When stannite-type Cu2ZnSiS4 is calculated with WC, the electron band mass is 0.20 m0. We ran N12-SX on MgCdSeS (I41md) (remark: doubtful) and found that its electron band mass is 0.26 m0.